Simulation summary

Ag2CdSnSeS3 [Pm]; HISS; harmonic mean of the directional hole effective masses 0.438 m_0
Y2ZnAl [P4/mmm]; PBEsol; volume 22.3 Å³ per atom
YAu2Si2 [I4/mmm], sheared by +4.5% between the [110] and [001] axes; r2SCAN; average nearest-neighbor distance 2.557 angstrom; min. Y–1NN distance 3.158 angstrom; longest Y bond length in the first coordination shell 3.378 angstrom
RbLaSnBr6 [P312], (11-20) in-plane biaxial strain of +1%; r2SCAN (remark: without LO-TO splitting); highest optical phonon frequency at Γ 164 cm-1
ZnIn2SiO6 [R-3]; PBEsol; orientationally averaged refractive index in the long-wavelength limit 2.179
Y5SbP4 [Immm], sheared by +4.5% between the [010] and [001] axes; r2SCAN; minimum optical phonon frequency ω_min at the Γ point (imaginary modes negative) 76.84 cm-1
LaYP2 [P4/mmm]; HSE12s; volume 25.3 Å³ per atom
Cu4SnSiS6 [Cm]; r2SCAN; volume 18.7 Å³ per atom
ScCuSn [P63mc]; PET-OMAD-S (machine-learned potential); volume 18.5 Å³ per atom
ScAgTe2 [P3m1]; LDA; volume 26.9 Å³ per atom
silicon monoselenide [P-1]; r2SCAN+D3(BJ); volume 26.1 Å³ per atom
ZrNb2Al [P4/mmm]; HSE06; volume 18.7 Å³ per atom
AuInS2 [P-4m2]; HSE06; enthalpy of formation -0.35 eV atom⁻¹
Ba2OsBiO6 [R-3], -1.5% strain applied along the [1-100] axis; B3LYP (remark: not the ground state; doubtful: the cells may differ in a second way, such as a distortion that only some of them made, so their differences needn't come from the stated change); volume 15.8 Å³ per atom
Ag2B2SeTe3 [C2], (001) in-plane biaxial strain of +3%; PBEsol (remark: doubtful); static dielectric constant 13.0
ScZnAsO [R-3m]; PBEsol; enthalpy of formation -1.68 eV atom⁻¹
TiMo2Ir [F-43m], on the lattice of TiMo2Al; r2SCAN; average nearest-neighbor distance 2.721 angstrom; mean Ir-site bond distance (CN = 8) 2.721 angstrom
TaV2S5Se [P3m1]; r2SCAN+D3(BJ) (remark: doubtful); K0 50 GPa
GaAl2N3 [P63mc], (0001) in-plane biaxial strain of +0.5%; r2SCAN; volume 10.8 Å³ per atom
cobalt phosphosulfide [Pmn21], +2% strain applied along the [100] axis; optB88-vdW; volume 13.9 Å³ per atom
orthorhombic copper germanide, -1.5% strain applied along the [001] axis; PBEsol (remark: without LO-TO splitting); highest optical phonon frequency at Γ 243 cm-1
MgGa3 [Pm-3m]; SCAN; average DOS within approximately ±0.2 eV of the Fermi level 0.322 states/eV per atom; Fermi-surface average of vF 13.36 10⁵ m/s
AsB3O6 [C2]; PBE0; theoretical energy band gap 6.91 eV
Ba3NP [P63/mmc]; optPBE-vdW; volume 29.9 Å³ per atom
Pb2ZnS3 [C2/m]; SevenNet-l3i5 (machine-learned potential); volume 24.6 Å³ per atom
MgTe [F-43m]; HSE06; unit-cell parameter a 6.463 angstrom; crystal density 3.737 g/cc; average nearest-neighbor distance 2.799 angstrom [measured: a = 6.42 Å (zincblende); MgTe (wurtzite, P63mc): density = 3.85 g/cm³]
KYSeTe [R3m]; PBEsol; minimum optical phonon frequency ω_min at the Γ point (imaginary modes negative) 96.94 cm-1; mean phonon thermal conductivity κph at a temperature of 300 K 3.051 W/m-K; basal-plane (⊥ c) lattice thermal conductivity at T = 300 K 3.674 W/m-K; lattice thermal conductivity κL along c at 300 K 1.805 W/m-K; lattice thermal conductivity (κxx + κyy + κzz)/3 at 300 K with one isotope per element 3.112 W/m-K
CsRb2LuI6 [R3]; PBEsol; theoretical energy band gap 3.86 eV
W2Ru3Pt3 [P-6m2]; PET-OMat-S (machine-learned potential) (remark: without LO-TO splitting); highest optical phonon frequency at Γ 230 cm-1
MgZn4S4Se [R3m]; LDA; theoretical direct gap Eg,dir 1.581 eV
Hf2Zr2S3Se5 [P3m1]; r2SCAN+SOC; harmonic mean of the directional hole effective masses 0.262 m_0
BaMg4Sn2Si [P4/mmm], keeping the BaMg4Ge2Si lattice; PBEsol; minimum optical phonon frequency ω_min at the Γ point (imaginary modes negative) 53.17 cm-1